Relaxed structures from a DFT study of Cu on In's site at the P core of the perfect 60° dislocation in InP (F-43m)

They can include metastable forms and reference structures, such as a clean host or a free molecule. Learned potentials proposed many of the starting structures, and made any amorphous part.

The defect in the dipole's cell (CuIn287P288, charge -2), relaxed in r2SCAN:
576
Lattice="19.6787 -20.5315 -0.9592 23.5939 20.5315 0.4259 0 0 16.707" pbc="T T T"
P 25.761 -0.47 -0.331
P 23.93 -3.849 -0.046
In 19.039 -2.978 -0.05
In 26.339 -2.99 -0.044
P 21.711 -7.261 0.134
P 29.086 -7.183 0.147
In 24.115 -6.412 0.101
P 16.695 -3.877 0.052
P 31.569 -3.563 0.099
P 21.537 -17.541 0.193
In 24.014 -16.688 0.157
P 24.15 -14.107 0.212
In 26.596 -13.268 0.216
P 26.644 -10.672 0.194
In 21.783 -9.824 0.202
In 29.075 -9.8 0.226
In 16.899 -6.414 0.213
In 31.512 -6.222 0.198
P 11.434 -0.648 0.242
In 16.822 -16.684 0.264
P 16.957 -14.13 0.338
In 19.356 -13.245 0.257
P 19.381 -10.687 0.263
In 14.624 -9.841 0.398
P 14.543 -7.314 0.408
In 34.196 -2.888 0.411
P 12.243 -10.704 0.534
In 12.038 -3.09 0.476
In 9.813 -6.571 0.63
P 42.14 -0.471 0.569
In 37.473 0.442 0.613
P 34.997 -0.412 0.695
P 7.407 -7.326 0.757
P 9.754 -4.088 0.768
P 38.008 2.962 0.767
In 5.366 -2.936 0.897
In 33.455 4.069 0.94
In 35.863 7.313 0.888
In 8.624 0.366 0.994
P 33.446 6.573 1
P 6.062 -0.458 1.077
In 1.337 0.456 1.063
P 31.097 3.184 1.068
In 31.02 10.697 1.101
P 9.231 2.9 1.177
In 28.664 7.358 1.174
P 28.623 9.878 1.205
In 11.79 3.6 1.29
P 11.777 6.261 1.264
P 26.316 6.424 1.305
In 14.185 7.21 1.327
P 14.207 9.831 1.263
P 21.488 9.814 1.343
In 16.642 10.674 1.328
In 23.886 10.695 1.305
P 23.951 13.248 1.342
P 16.72 13.259 1.329
In 26.348 14.156 1.286
In 26.449 3.881 1.36
P 19.12 6.393 1.389
In 21.521 7.253 1.373
In 19.167 14.094 1.367
P 19.388 16.656 1.433
P 26.541 16.698 1.38
In 21.85 17.546 1.432
P 14.943 -0.545 1.545
P 16.863 2.96 1.46
P 24.11 2.96 1.475
In 19.264 3.826 1.483
P 22.164 -0.463 1.741
P 29.322 -0.416 1.722
In 17.277 0.409 1.669
In 24.525 0.427 1.722
In 22.654 -2.992 2.016
In 31.424 0.862 2.031
P 20.273 -3.852 2.06
P 27.675 -3.801 2.08
In 15.485 -3.009 2.131
In 30.115 -2.893 2.126
P 25.373 -7.247 2.201
In 20.482 -6.404 2.216
In 27.792 -6.381 2.219
P 17.951 -17.577 2.34
In 20.379 -16.669 2.286
P 20.534 -14.107 2.338
In 22.958 -13.249 2.302
P 22.996 -10.677 2.29
P 30.276 -10.723 2.326
In 25.417 -9.826 2.277
P 18.103 -7.274 2.304
P 32.724 -7.159 2.31
In 15.812 -13.229 2.435
In 18.19 -9.821 2.356
P 15.806 -10.691 2.477
In 13.356 -6.472 2.516
In 35.196 -6.388 2.455
P 13.204 -3.957 2.545
P 35.382 -3.808 2.506
In 11.047 -9.884 2.636
In 37.901 -2.99 2.566
P 11.002 -7.38 2.703
P 38.563 -0.485 2.692
In 41.025 0.427 2.663
In 34.052 0.687 2.827
In 6.288 -6.428 2.864
In 8.77 -3.15 2.908
In 36.958 3.93 2.87
P 6.366 -3.9 2.984
P 34.564 3.167 3.007
P 37.016 6.457 2.964
In 4.923 0.45 3.148
In 32.265 7.383 3.104
P 9.532 -0.707 3.187
P 2.439 -0.432 3.159
P 5.492 2.986 3.226
In 29.921 4.052 3.169
P 29.874 6.559 3.248
P 32.22 9.892 3.175
In 8.006 3.788 3.252
P 8.107 6.382 3.276
In 10.57 7.179 3.34
In 13 10.744 3.336
In 27.449 10.733 3.305
P 13.138 2.84 3.411
P 15.451 6.37 3.433
In 25.117 7.284 3.397
P 17.86 9.811 3.422
P 25.071 9.832 3.388
In 20.28 10.667 3.432
P 27.481 13.266 3.366
In 22.779 14.114 3.437
In 13.546 0.253 3.498
P 27.65 3.013 3.454
In 15.548 3.777 3.516
P 22.739 6.397 3.464
In 17.87 7.233 3.467
P 20.359 13.232 3.451
P 23.001 16.668 3.51
In 25.43 17.588 3.475
P 20.519 2.968 3.591
In 22.896 3.842 3.551
P 18.551 -0.456 3.797
P 25.76 -0.469 3.846
In 20.918 0.424 3.797
In 28.076 0.502 3.772
P 23.929 -3.849 4.129
In 19.037 -2.977 4.131
In 26.338 -2.989 4.132
P 16.694 -3.877 4.243
P 21.711 -7.263 4.308
P 29.087 -7.19 4.323
In 24.115 -6.412 4.277
P 31.569 -3.566 4.276
P 21.528 -17.539 4.375
In 16.826 -16.688 4.437
In 23.997 -16.675 4.364
P 24.147 -14.1 4.395
In 26.596 -13.272 4.409
In 19.359 -13.247 4.434
P 19.383 -10.689 4.437
P 26.644 -10.677 4.374
In 21.785 -9.827 4.378
In 29.077 -9.81 4.403
In 16.896 -6.414 4.394
In 31.512 -6.226 4.375
P 11.378 -0.632 4.412
P 16.961 -14.134 4.504
In 14.62 -9.833 4.578
P 14.538 -7.305 4.599
In 34.196 -2.89 4.588
P 12.237 -10.689 4.716
In 12.044 -3.078 4.67
P 42.136 -0.47 4.748
In 9.821 -6.597 4.82
In 37.477 0.44 4.788
P 7.406 -7.327 4.937
P 35.002 -0.415 4.871
P 38.011 2.959 4.942
P 9.777 -4.115 4.978
In 5.346 -2.937 5.092
In 33.456 4.073 5.117
In 35.861 7.326 5.067
In 8.514 0.374 5.237
P 31.097 3.187 5.245
P 33.447 6.578 5.177
P 5.99 -0.447 5.264
In 1.327 0.459 5.258
In 31.019 10.695 5.28
P 9.207 2.891 5.351
P 11.772 6.247 5.444
In 28.665 7.358 5.351
P 14.204 9.825 5.439
P 28.621 9.878 5.382
In 11.783 3.585 5.475
In 26.449 3.881 5.536
P 26.316 6.424 5.481
In 14.181 7.203 5.505
In 21.518 7.251 5.549
P 21.485 9.813 5.519
In 16.639 10.671 5.504
In 23.884 10.694 5.483
P 23.947 13.248 5.519
P 16.719 13.257 5.505
In 19.167 14.093 5.542
In 26.344 14.153 5.468
P 16.855 2.956 5.638
P 19.116 6.39 5.564
P 19.391 16.656 5.607
P 26.528 16.698 5.559
In 21.855 17.544 5.606
P 14.913 -0.543 5.712
P 24.11 2.961 5.652
In 19.258 3.822 5.659
In 17.253 0.401 5.838
P 22.165 -0.463 5.92
P 29.322 -0.416 5.898
In 24.525 0.428 5.9
P 20.278 -3.852 6.235
In 22.657 -2.991 6.192
In 31.425 0.863 6.2
P 27.675 -3.802 6.255
In 15.458 -3.006 6.312
In 30.114 -2.893 6.302
P 25.372 -7.248 6.377
In 20.485 -6.405 6.39
In 27.792 -6.382 6.393
P 17.949 -17.575 6.519
In 20.379 -16.67 6.476
P 20.533 -14.108 6.518
In 22.957 -13.25 6.491
P 22.995 -10.677 6.47
P 30.276 -10.729 6.504
In 18.194 -9.823 6.531
In 25.416 -9.828 6.457
P 18.108 -7.275 6.479
P 32.725 -7.162 6.486
In 15.818 -13.247 6.603
P 15.817 -10.713 6.636
In 35.196 -6.389 6.632
In 13.343 -6.429 6.698
P 35.383 -3.809 6.682
In 37.903 -2.991 6.741
In 11.048 -9.869 6.826
P 13.171 -3.914 6.775
In 41.024 0.428 6.846
P 10.998 -7.362 6.909
P 38.563 -0.486 6.869
In 6.284 -6.43 7.046
In 34.052 0.685 6.999
In 36.959 3.926 7.042
In 8.759 -3.15 7.099
P 37.017 6.452 7.134
P 6.356 -3.905 7.167
P 34.564 3.165 7.181
P 2.433 -0.434 7.347
In 29.921 4.054 7.346
In 32.266 7.387 7.282
P 9.427 -0.69 7.372
In 4.917 0.449 7.383
P 5.489 2.982 7.415
P 29.875 6.56 7.425
P 32.223 9.896 7.353
In 8.01 3.762 7.461
P 8.11 6.364 7.462
In 10.569 7.171 7.524
In 12.999 10.74 7.514
In 27.447 10.731 7.483
P 27.478 13.263 7.545
P 13.138 2.84 7.598
P 27.651 3.014 7.63
P 15.451 6.375 7.61
P 22.737 6.396 7.64
In 17.87 7.234 7.643
In 25.115 7.283 7.573
P 17.859 9.812 7.598
P 25.069 9.83 7.564
In 20.279 10.667 7.609
P 20.357 13.232 7.628
In 22.776 14.113 7.615
In 13.558 0.25 7.71
In 15.543 3.783 7.695
In 22.893 3.841 7.727
P 22.995 16.666 7.688
In 25.422 17.588 7.662
P 20.516 2.967 7.766
In 28.078 0.503 7.948
P 18.54 -0.456 7.969
P 25.762 -0.469 8.022
In 20.908 0.423 7.972
P 23.93 -3.848 8.306
In 19.039 -2.975 8.301
In 26.339 -2.99 8.308
P 16.699 -3.874 8.409
P 21.71 -7.26 8.486
P 29.086 -7.187 8.497
In 24.114 -6.411 8.453
P 31.57 -3.565 8.451
P 11.312 -0.59 8.512
P 21.536 -17.543 8.558
In 16.823 -16.686 8.618
In 24.015 -16.691 8.572
P 24.151 -14.11 8.577
In 26.6 -13.281 8.595
In 19.357 -13.247 8.614
P 19.381 -10.688 8.616
P 26.645 -10.681 8.55
In 21.782 -9.824 8.557
In 29.075 -9.806 8.576
In 16.9 -6.412 8.568
In 31.512 -6.224 8.55
P 16.958 -14.132 8.686
In 14.632 -9.872 8.734
P 14.561 -7.354 8.727
In 34.197 -2.889 8.763
P 12.243 -10.708 8.886
P 42.136 -0.471 8.928
In 9.817 -6.532 9.021
In 11.989 -3.014 8.953
P 34.999 -0.413 9.046
In 37.475 0.44 8.965
P 7.413 -7.318 9.117
P 38.009 2.96 9.118
P 9.717 -4.046 9.226
In 35.861 7.311 9.239
In 5.345 -2.934 9.285
In 33.454 4.068 9.292
P 31.096 3.182 9.42
P 33.445 6.571 9.352
P 6.017 -0.46 9.463
In 1.331 0.455 9.453
P 9.217 2.855 9.547
In 28.665 7.36 9.527
In 31.022 10.704 9.457
In 8.604 0.291 9.59
P 11.775 6.244 9.627
P 14.206 9.826 9.617
P 28.625 9.88 9.558
In 26.34 14.153 9.648
In 11.766 3.577 9.658
In 26.449 3.881 9.712
P 19.116 6.39 9.74
P 26.317 6.425 9.657
In 14.18 7.204 9.684
In 21.517 7.251 9.725
P 21.484 9.812 9.695
In 16.64 10.671 9.682
In 23.882 10.693 9.66
P 23.944 13.245 9.696
P 16.719 13.257 9.682
In 19.167 14.093 9.72
P 26.525 16.694 9.738
P 16.854 2.954 9.812
P 24.11 2.96 9.827
In 19.254 3.822 9.835
P 19.39 16.655 9.785
In 21.852 17.545 9.786
P 14.892 -0.514 9.954
In 17.243 0.393 10.015
P 22.163 -0.463 10.093
P 29.321 -0.417 10.075
In 24.523 0.427 10.075
P 20.275 -3.85 10.412
P 27.675 -3.802 10.432
In 22.655 -2.991 10.369
In 31.424 0.86 10.381
In 15.469 -2.993 10.474
In 30.115 -2.894 10.478
P 22.995 -10.675 10.645
In 25.417 -9.826 10.63
P 25.372 -7.247 10.552
In 20.483 -6.401 10.568
In 27.792 -6.382 10.569
P 17.948 -17.575 10.697
In 20.379 -16.672 10.653
P 20.533 -14.109 10.695
In 22.957 -13.248 10.665
P 30.277 -10.716 10.677
In 18.19 -9.822 10.708
P 18.105 -7.274 10.656
P 32.726 -7.155 10.662
In 15.815 -13.239 10.786
P 15.81 -10.703 10.824
In 13.393 -6.554 10.842
In 35.198 -6.385 10.808
P 13.255 -4.068 10.882
P 35.384 -3.806 10.859
In 37.904 -2.989 10.919
In 11.042 -9.893 10.989
P 38.562 -0.484 11.046
In 41.024 0.427 11.024
P 11.013 -7.392 11.064
In 6.279 -6.425 11.221
In 34.052 0.685 11.177
In 36.958 3.926 11.22
P 37.016 6.451 11.312
P 6.307 -3.912 11.374
In 8.67 -3.034 11.351
P 34.563 3.165 11.358
P 2.454 -0.44 11.527
In 29.919 4.049 11.521
In 32.262 7.378 11.456
P 32.216 9.885 11.528
P 11.518 -1.125 11.553
In 4.982 0.394 11.624
P 5.526 2.953 11.601
P 8.117 6.353 11.64
P 29.871 6.555 11.602
In 8.066 3.73 11.684
In 10.563 7.188 11.694
In 25.114 7.281 11.75
P 25.067 9.827 11.741
In 13.001 10.748 11.689
In 27.445 10.728 11.658
P 27.475 13.257 11.721
P 9.413 -0.613 11.844
P 13.121 2.883 11.81
P 27.648 3.011 11.806
P 15.455 6.373 11.787
P 22.737 6.395 11.816
In 17.872 7.234 11.819
P 17.861 9.813 11.775
In 20.28 10.667 11.785
P 20.357 13.232 11.805
In 22.776 14.113 11.793
In 25.421 17.591 11.841
P 20.517 2.968 11.941
In 15.549 3.779 11.872
In 22.894 3.841 11.903
P 22.994 16.665 11.865
In 13.522 0.332 11.982
P 18.548 -0.457 12.143
In 20.914 0.424 12.148
In 28.075 0.501 12.124
P 25.76 -0.47 12.198
P 23.929 -3.848 12.482
In 19.043 -2.975 12.485
In 26.338 -2.99 12.485
In 24.114 -6.411 12.629
P 16.702 -3.873 12.581
P 31.57 -3.563 12.628
P 21.54 -17.546 12.731
In 24.021 -16.688 12.719
P 24.153 -14.106 12.749
P 26.645 -10.674 12.725
In 21.782 -9.823 12.731
P 21.71 -7.26 12.662
P 29.087 -7.184 12.675
In 16.899 -6.411 12.745
In 31.512 -6.222 12.728
In 16.821 -16.685 12.794
In 26.603 -13.271 12.755
In 19.355 -13.246 12.788
P 19.38 -10.687 12.792
In 29.076 -9.802 12.753
P 16.957 -14.13 12.864
In 14.63 -9.863 12.934
P 14.558 -7.342 12.95
In 34.197 -2.889 12.941
In 12.018 -3.147 12.969
P 12.241 -10.706 13.061
P 42.139 -0.47 13.106
In 37.474 0.44 13.142
In 9.812 -6.594 13.169
P 34.999 -0.413 13.224
P 7.402 -7.337 13.287
P 9.74 -4.119 13.339
P 38.008 2.96 13.296
In 35.861 7.312 13.417
In 5.28 -2.873 13.465
In 33.454 4.068 13.469
P 33.445 6.572 13.529
P 6.225 -0.53 13.603
In 1.339 0.447 13.621
P 31.096 3.183 13.597
In 31.015 10.689 13.633
Cu 9.233 0.568 13.747
P 9.307 2.81 13.728
In 28.662 7.354 13.705
P 28.617 9.873 13.735
P 11.794 6.314 13.802
P 26.313 6.421 13.835
P 14.216 9.847 13.793
In 23.882 10.69 13.836
In 26.338 14.144 13.823
In 11.748 3.681 13.854
In 26.448 3.879 13.89
P 19.117 6.392 13.918
In 14.201 7.232 13.859
In 21.519 7.251 13.903
P 21.484 9.811 13.873
In 16.649 10.683 13.858
P 23.941 13.24 13.873
P 16.724 13.267 13.859
In 19.171 14.098 13.897
P 26.501 16.679 13.922
P 16.862 2.961 13.992
P 24.109 2.959 14.004
In 19.263 3.826 14.012
P 19.393 16.66 13.963
In 21.856 17.547 13.963
P 14.925 -0.532 14.083
In 17.27 0.41 14.189
P 22.165 -0.464 14.271
P 29.32 -0.416 14.251
In 24.524 0.427 14.253
In 22.658 -2.992 14.547
P 20.279 -3.853 14.591
P 27.674 -3.801 14.61
In 15.474 -3.007 14.646
In 31.424 0.86 14.555
P 25.372 -7.245 14.73
In 20.485 -6.404 14.746
In 27.792 -6.381 14.747
In 30.114 -2.893 14.655
In 20.378 -16.67 14.818
In 22.956 -13.246 14.834
P 22.994 -10.674 14.821
In 25.416 -9.824 14.805
P 18.107 -7.275 14.833
P 32.726 -7.153 14.84
P 17.947 -17.573 14.873
P 20.532 -14.106 14.87
P 30.277 -10.707 14.858
In 18.192 -9.822 14.885
In 15.815 -13.242 14.967
P 15.813 -10.707 15.012
In 13.351 -6.472 15.035
In 35.198 -6.384 14.986
P 35.383 -3.805 15.037
P 13.197 -3.954 15.057
In 37.903 -2.988 15.096
In 11.049 -9.894 15.168
P 11.004 -7.391 15.239
P 38.56 -0.483 15.224
In 41.021 0.429 15.198
In 6.298 -6.405 15.392
In 8.767 -3.023 15.419
In 34.05 0.685 15.354
In 36.957 3.926 15.398
P 6.381 -3.885 15.496
P 34.563 3.165 15.536
P 37.016 6.452 15.49
P 9.658 -0.618 15.609
In 5.021 0.393 15.609
In 32.264 7.38 15.635
P 2.477 -0.441 15.695
In 8.06 3.76 15.739
In 29.92 4.05 15.699
P 32.22 9.888 15.705
P 5.53 2.956 15.752
P 8.116 6.372 15.808
P 29.873 6.556 15.779
In 27.451 10.737 15.836
P 13.146 2.858 15.937
In 10.565 7.199 15.874
In 25.117 7.285 15.927
P 25.073 9.832 15.918
In 13.003 10.751 15.867
P 27.492 13.269 15.896
P 27.649 3.012 15.984
In 15.549 3.787 16.048
P 15.459 6.38 15.964
P 22.739 6.397 15.994
In 17.876 7.237 15.998
P 17.863 9.816 15.952
In 20.282 10.669 15.963
P 20.358 13.233 15.983
In 22.777 14.113 15.969
P 22.992 16.666 16.047
In 25.417 17.596 16.017
In 13.585 0.272 16.074
P 20.519 2.968 16.12
In 22.896 3.842 16.081
P 18.547 -0.457 16.322
In 20.915 0.423 16.325
In 28.077 0.501 16.302
